First-principles data

## Hg2AsCl2 (space group C2/m), neutral vacant Hg site (next to 1 As and 1 Cl), 40-atom cell, chemical potentials of the pure elements
MACE-MPA-0 (machine-learned potential) results
E_f: 1.22 eV

## CuCaSrGe2Si (space group Fmmm), neutral Ge self-interstitial, 24-atom cell, chemical potentials of the pure elements
PBEsol results
E_f: 1.45 eV

## ZrHfCS (space group R3m), neutral S self-interstitial, 28-atom cell, chemical potentials of the pure elements
PBEsol results
E_f: 5.38 eV

## ordered GaAs0.8Sb0.2 (space group I-4m2), neutral vacant As site (site 1 of 2), 30-atom cell, chemical potentials of the pure elements
r2SCAN results
E_f: 3.70 eV

## GeBrAt (space group P3m1), neutral At on the Br site, 27-atom cell, chemical potentials of the pure elements
HSE06 results
remark: doubtful: it includes the strain energy of another functional's geometry
E_f: 0.23 eV

## Al5AgTi4 (space group P4/mmm), neutral vacant Al site (site 1 of 3), 40-atom cell, chemical potentials of the pure elements
PET-OMAD-S (machine-learned potential) results
E_f: 2.86 eV

## SrNaBO3 (space group P21/c), neutral vacant Na site, 48-atom cell, chemical potentials of the pure elements
MACE-MPA-0 (machine-learned potential) results
E_f: 2.40 eV

## CdIn2S2Se2 (space group C2), neutral Cd vacancy, 35-atom cell, from the pure elements
PBEsol results
E_f: 3.56 eV

## Co4ScMgB4 (space group P4/mmm), neutral vacant Sc site, 40-atom cell, chemical potentials of the pure elements
PET-OMat-S (machine-learned potential) results
E_f: 4.49 eV

## ordered Sn0.1875Ge0.6875Si0.125 (space group P3m1), neutral Sn on the Ge site (site 3 of 11), 48-atom cell, chemical potentials of the pure elements
r2SCAN results
E_f: 0.06 eV

## Cu2PtFe (space group I-4m2), neutral Fe on the Cu site (site 1 of 2), 32-atom cell, chemical potentials of the pure elements
SevenNet-0 (machine-learned potential) results
E_f: -0.01 eV

## MoSi5C6 (space group P3m1), neutral vacant Si site (site 4 of 5), 48-atom cell, chemical potentials of the pure elements
SCAN+rVV10 results
remark: doubtful: it includes the strain energy of another functional's geometry
E_f: 6.78 eV

## CaCuO2 (space group P4/mmm), neutral F interstitial, 32-atom cell, from the pure elements
LDA results
remark: doubtful: it includes the strain energy of another functional's geometry
E_f: -2.13 eV

## KMgAgSe2 (space group Cmme), neutral K-on-Ag antisite, 30-atom cell, from the pure elements
PBEsol results
E_f: -1.08 eV

## SnCdO2 (space group Pm), neutral vacant O site (site 6 of 6), 24-atom cell, chemical potentials of the pure elements
r2SCAN results
remark: doubtful: it includes the strain energy of another functional's geometry
E_f: 3.13 eV

## Co2GeSi (space group R3), neutral Ge vacancy (site 2 of 2), 32-atom cell, from the pure elements
SCAN+rVV10 results
remark: doubtful: it includes the strain energy of another functional's geometry
E_f: 1.33 eV

## FeRbO6I (space group P312), neutral O self-interstitial, 27-atom cell, chemical potentials of the pure elements
PBEsol results
E_f: 2.99 eV

## Cd3MgS3Te (space group Cm), neutral vacant Cd site (site 4 of 6), 32-atom cell, chemical potentials of the pure elements
LDA results
remark: doubtful: it includes the strain energy of another functional's geometry
E_f: 2.65 eV

## ZnAgSr2 (space group P4/mmm), neutral vacant Ag site, 32-atom cell, chemical potentials of the pure elements
r2SCAN results
E_f: 0.52 eV

## ordered PdTe1.5Se0.5 (space group P21), neutral vacant Pd site (next to 2 Se and 4 Te), 24-atom cell, chemical potentials of the pure elements
PET-OMat-S (machine-learned potential) results
remark: doubtful: it includes the strain energy of another functional's geometry
E_f: 0.83 eV

## Nb2Ru3Ni3Al4 (space group P1), neutral Al vacancy (next to 5 Al, 1 Nb, 4 Ni and 4 Ru), 36-atom cell, from the pure elements
optPBE-vdW results
remark: doubtful: it includes the strain energy of another functional's geometry
E_f: 2.33 eV

## RuMoWV (space group F-43m), neutral vacant Mo site, 32-atom cell, chemical potentials of the pure elements
HSE06 results
remark: doubtful: it includes the strain energy of another functional's geometry
E_f: 2.50 eV

## Zn3ZrY2 (space group P-3m1), neutral vacant Y site, 36-atom cell, chemical potentials of the pure elements
PBEsol results
E_f: 1.95 eV

## Nb3ZrMg4N8 (space group R-3m), neutral vacant Mg site (site 1 of 2), 32-atom cell, chemical potentials of the pure elements
PBEsol results
E_f: 3.01 eV

## SrLa2Ag2Al7 (space group C2/m), neutral Al vacancy (6-fold site), 36-atom cell, from the pure elements
HSE06 results
remark: doubtful: it includes the strain energy of another functional's geometry
E_f: 2.17 eV

## Al2MgBaSi (space group Imm2), neutral vacant Ba site, 25-atom cell, chemical potentials of the pure elements
HSE06 results
remark: doubtful: it includes the strain energy of another functional's geometry
E_f: 2.91 eV

## ordered In0.875Ga0.125P (space group Fmm2), neutral vacant P site (site 4 of 4), 32-atom cell, chemical potentials of the pure elements
SOGGA11 results
E_f: 1.95 eV

## Al10Cu2Pt3 (space group I4/mmm), neutral Al on the Pt site (site 1 of 2), 30-atom cell, chemical potentials of the pure elements
HSE06 results
remark: doubtful: it includes the strain energy of another functional's geometry
E_f: 3.17 eV

## KB2TaO6 (space group Pmn21), neutral vacant O site (site 3 of 4), 40-atom cell, chemical potentials of the pure elements
MACE-MPA-0 (machine-learned potential) results
E_f: 6.31 eV

## ZnCu8La3 (space group P3m1), neutral vacant La site (next to 12 Cu, 1 La and 3 Zn), 36-atom cell, chemical potentials of the pure elements
r2SCAN+SOC results
remark: doubtful: it includes the strain energy of another functional's geometry
E_f: 1.28 eV

## La2Rh3Al (space group R-3m), neutral La-on-Al antisite, 24-atom cell, from the pure elements
r2SCAN results
E_f: 2.58 eV

## ordered HfSe1.75Te0.25 (space group P3m1), neutral Te self-interstitial, 36-atom cell, chemical potentials of the pure elements
HSE06+D3(BJ) results
remark: doubtful: it includes the strain energy of another functional's geometry
E_f: 1.82 eV